At the PBE0-D4//rev-vdW-DF2 level, solid Fe(C5Me5)2 (molecular crystal, space group Cmce, 2 formula units per primitive cell) (remark: the same calculation in rev-vdW-DF2 missed its lab check on differences between like compounds; melting and decomposition are ignored; this method overstates metal-organics' vapor pressures, on average over tenfold) shows a log₁₀(P_sat/Pa) at 25 °C of -0.8, a log₁₀(P_sat/Pa) at 125 °C of 3.2, a log₁₀(P_sat/Pa) at 175 °C of 4.5, a log₁₀(P_sat/Pa) at 225 °C of 5.6 and a T_sub(P_vap = 1 Torr) of 365 K.
According to PBE0-D4//rev-vdW-DF2, solid Ru(C5H4Me)2 (molecular crystal, space group P21/c, 4 formula units per primitive cell, hypothetical packing copied from the Fe analogue) (remark: the same calculation in rev-vdW-DF2 missed its lab check on differences between like compounds; melting and decomposition are ignored; this method overstates metal-organics' vapor pressures, on average over tenfold) has a log₁₀(P_sat/Pa) at 25 °C of 1.6, a log₁₀(P_sat/Pa) at 75 °C of 3.6, a log₁₀(P_sat/Pa) at 125 °C of 5.1 and a T_sub(P_vap = 1 Torr) of 309 K.
According to PBE0-D4//rev-vdW-DF2, solid BiI3 (layered structure, space group R-3, 2 formula units per primitive cell) (remark: the same calculation in rev-vdW-DF2 missed its lab check on differences between like compounds; melting and decomposition are ignored) has a log₁₀(P_sat/Pa) at 25 °C of -13.4, a log₁₀(P_sat/Pa) at 300 °C of 0.0, a log₁₀(P_sat/Pa) at 350 °C of 1.2, a log₁₀(P_sat/Pa) at 400 °C of 2.1 and a T_sub(P_vap = 1 Torr) of 672 K.
At the r2SCAN+rVV10//rev-vdW-DF2 level, crystalline Al2I6 (2 formula units per primitive cell of the P21/c molecular crystal) (remark: the same calculation in rev-vdW-DF2 missed its lab check on differences between like compounds; melting and decomposition are ignored; a very soft mode may overstate the entropy and pressure) shows a log₁₀(P_sat/Pa) at 25 °C of -2.3, a log₁₀(P_sat/Pa) at 125 °C of 2.3, a log₁₀(P_sat/Pa) at 175 °C of 3.9, a log₁₀(P_sat/Pa) at 225 °C of 5.1 and a T_sub(P_vap = 1 Torr) of 392 K.
At the r2SCAN-D4//rev-vdW-DF2 level, solid W(dmamp)2(NtBu)2 (2 formula units per primitive cell of the P-1 molecular crystal) (remark: the same calculation in rev-vdW-DF2 missed its lab check on differences between like compounds; melting and decomposition are ignored; this method overstates metal-organics' vapor pressures, on average over tenfold) shows a log₁₀(P_sat/Pa) at 25 °C of -1.2, a log₁₀(P_sat/Pa) at 100 °C of 2.7, a log₁₀(P_sat/Pa) at 150 °C of 4.5, a log₁₀(P_sat/Pa) at 200 °C of 5.9 and a T_sub(P_vap = 1 Torr) of 360 K.
According to rev-vdW-DF2, solid In(C9H11F6N2O)(Me)2 (C9H11F6N2O has SMILES CN(C)CCN=C(C=C([O-])C(F)(F)F)C(F)(F)F) (molecular crystal, space group P21/c, 4 formula units per primitive cell, an ordered model of a disordered crystal) (remark: this method missed its lab check on differences between like compounds; melting and decomposition are ignored; this method overstates metal-organics' vapor pressures, on average over tenfold; this functional's sublimation energies depend on the pseudopotentials) has a log₁₀(P_sat/Pa) at 25 °C of -1.1, a log₁₀(P_sat/Pa) at 50 °C of 0.3, a log₁₀(P_sat/Pa) at 100 °C of 2.6, a log₁₀(P_sat/Pa) at 150 °C of 4.2 and a T_sub(P_vap = 1 Torr) of 362 K.
According to r2SCAN+rVV10//rev-vdW-DF2, solid Ru(C5H4F)2 (C5H4F has SMILES Fc1cc[cH-]c1) (molecular crystal, space group P21/c, 4 formula units per primitive cell, hypothetical packing copied from the Fe analogue) (remark: the same calculation in rev-vdW-DF2 missed its lab check on differences between like compounds; melting and decomposition are ignored) has a log₁₀(P_sat/Pa) at 25 °C of -2.1, a log₁₀(P_sat/Pa) at 75 °C of 0.5, a log₁₀(P_sat/Pa) at 125 °C of 2.4 and a T_sub(P_vap = 1 Torr) of 391 K.
At the r2SCAN+rVV10//rev-vdW-DF2 level, solid Cu2(C7H12N3)2 (C7H12N3 has SMILES C1CN=C2[N-]CCCN2C1) (2 formula units per primitive cell of the P21/c molecular crystal) (remark: the same calculation in rev-vdW-DF2 missed its lab check on differences between like compounds; melting and decomposition are ignored; a very soft mode may overstate the entropy and pressure) shows a log₁₀(P_sat/Pa) at 25 °C of -15.0, a log₁₀(P_sat/Pa) at 250 °C of -1.1, a log₁₀(P_sat/Pa) at 300 °C of 0.5, a log₁₀(P_sat/Pa) at 350 °C of 1.8 and a T_sub(P_vap = 1 Torr) of 638 K.
According to r2SCAN-D4//rev-vdW-DF2, crystalline Nb2Cl10 (3 formula units per primitive cell of the C2/m molecular crystal) (remark: the same calculation in rev-vdW-DF2 missed its lab check on differences between like compounds; melting and decomposition are ignored) has a log₁₀(P_sat/Pa) at 0 °C of 2.1, a log₁₀(P_sat/Pa) at 25 °C of 3.2, a log₁₀(P_sat/Pa) at 50 °C of 4.1, a log₁₀(P_sat/Pa) at 100 °C of 5.5 and a T_sub(P_vap = 1 Torr) of 273 K.
According to r2SCAN+rVV10//rev-vdW-DF2, solid Ag(C8H23Si3)(C11H20N2) (C8H23Si3 has SMILES CC[Si-]([Si](C)(C)C)[Si](C)(C)C, C11H20N2 has SMILES CC(C)(C)n1[c-][n+](C(C)(C)C)cc1) (2 formula units per primitive cell of the P-1 molecular crystal) (remark: the same calculation in rev-vdW-DF2 missed its lab check on differences between like compounds; melting and decomposition are ignored; a very soft mode may overstate the entropy and pressure) has a log₁₀(P_sat/Pa) at 25 °C of -7.2, a log₁₀(P_sat/Pa) at 125 °C of -0.5, a log₁₀(P_sat/Pa) at 175 °C of 1.8, a log₁₀(P_sat/Pa) at 225 °C of 3.5 and a T_sub(P_vap = 1 Torr) of 458 K.
At the r2SCAN-D4//rev-vdW-DF2 level, solid Ga(C3H9As)Cl3 (C3H9As has SMILES C[As](C)C) (2 formula units per primitive cell of the P21/m molecular crystal) (remark: the same calculation in rev-vdW-DF2 missed its lab check on differences between like compounds; melting and decomposition are ignored; this method overstates metal-organics' vapor pressures, on average over tenfold) shows a log₁₀(P_sat/Pa) at 25 °C of -2.6, a log₁₀(P_sat/Pa) at 100 °C of 1.2, a log₁₀(P_sat/Pa) at 150 °C of 3.0, a log₁₀(P_sat/Pa) at 200 °C of 4.3 and a T_sub(P_vap = 1 Torr) of 398 K.
According to PBE0-D4//rev-vdW-DF2, solid Al(thf)Br3 (molecular crystal, space group P21, an ordered model of a disordered crystal) (remark: the same calculation in rev-vdW-DF2 missed its lab check on differences between like compounds; melting and decomposition are ignored; this method overstates metal-organics' vapor pressures, on average over tenfold) has a log₁₀(P_sat/Pa) at 25 °C of -2.1, a log₁₀(P_sat/Pa) at 75 °C of 0.4, a log₁₀(P_sat/Pa) at 125 °C of 2.3, a log₁₀(P_sat/Pa) at 175 °C of 3.7 and a T_sub(P_vap = 1 Torr) of 393 K.